- WURb2Sb2O12 [#12], element: Rb: r²SCAN, harmonic root-mean-square displacement of Rb along one axis at 298 K by r2SCAN 0.278 Å